Calculated properties

r2SCAN run on triclinic Cu2 Se1 Te2 in P-1, neutral missing copper atom (VCu), Cu-rich finished: ΔE_f = 0.0 eV
r2SCAN+rVV10 run on tetragonal Cs8 I6 Pd1 in P4/mmm, neutral missing iodine atom (VI), I-rich finished: ΔE_f = 3.4 eV
r2SCAN run on rhombohedral N8 Pr5 Th3 in R-3m, neutral missing nitrogen atom (VN), N-rich finished: ΔE_f = 3.9 eV
r2SCAN run on monoclinic Rh1 Sm4 Sn4 in C2/m, neutral missing tin atom (VSn), Sn-rich finished: ΔE_f = 2.4 eV
r2SCAN+rVV10 run on monoclinic La2 Pb5 S8 in C2/m, neutral missing sulfur atom (VS), S-rich finished: ΔE_f = 2.8 eV
r2SCAN+U run on monoclinic O3 Si1 V1 in C2/c, neutral missing vanadium atom (Va_V), V-rich finished: ΔE_f = 1.7 eV
r2SCAN run on orthorhombic Cu1 S3 Sc1 Sr1 in Cmcm, neutral missing sulfur atom (VS), S-rich finished: ΔE_f = 3.7 eV
r2SCAN+rVV10 run on rhombohedral Fe1 La2 Li1 O6 in R-3, neutral missing oxygen atom (VO), O-rich finished: ΔE_f = 2.4 eV
r2SCAN run on orthorhombic yttrium molybdate in Pbcn, neutral missing oxygen atom (VO), O-rich finished: ΔE_f = 5.3 eV
r2SCAN run on UZr2C3 in P-3m1, neutral C vacancy, C-rich finished: ΔE_f = 1.6 eV
r2SCAN run on MgPt2Cu in P4/mmm, neutral Mg vacancy, Mg-rich finished: ΔE_f = 3.3 eV
r2SCAN+rVV10 run on Cd3I5 in C2/m, neutral Cd vacancy, Cd-rich finished: ΔE_f = 0.8 eV
HSE06 run on monoclinic Ca1 Ga4 O7 in C2/c, neutral missing oxygen atom (VO), O-rich finished: ΔE_f = 4.0 eV
r2SCAN run on trigonal Al1 B26 C6 Mg1 N20 Na1 in P312, neutral missing nitrogen atom (VN), N-rich finished: ΔE_f = 7.4 eV
r2SCAN+rVV10 run on SrLaMgFeO6 in P21/m, neutral O vacancy, O-rich finished: ΔE_f = 2.2 eV
r2SCAN run on monoclinic Ca1 Cd1 O5 Te1 in C2, neutral missing oxygen atom (VO), O-rich finished: ΔE_f = 2.1 eV
r2SCAN+U run on rhombohedral Mg1 O2 V1 in R-3m, neutral missing vanadium atom (Va_V), V-rich finished: ΔE_f = 1.1 eV
r2SCAN+rVV10 run on Na2AgSb in Cmcm, neutral Ag vacancy, Ag-rich finished: ΔE_f = 1.1 eV
r2SCAN run on tetragonal Bi2 Ni1 Rh1 Y2 in P-4m2, neutral missing yttrium atom (VY), Y-rich finished: ΔE_f = 4.1 eV
r2SCAN run on orthorhombic B12 Ca2 O21 Sr1 in Pmn21, neutral missing calcium atom (VCa), Ca-rich finished: ΔE_f = 11.2 eV
r2SCAN run on monoclinic Cs2 Cu4 Re1 Sc1 Se4 Te4 in C2, neutral missing copper atom (VCu), Cu-rich finished: ΔE_f = 0.8 eV
r2SCAN run on tetragonal Hf4 N5 Zr1 in I4/m, neutral missing nitrogen atom (VN), N-rich finished: ΔE_f = 3.3 eV
r2SCAN+rVV10 run on NbCl5 in C2/m, neutral Nb vacancy, Nb-rich finished: ΔE_f = 9.8 eV
r2SCAN+rVV10 run on trigonal S3 Sr5 Te2 in P-3m1, neutral missing sulfur atom (VS), S-rich finished: ΔE_f = 5.4 eV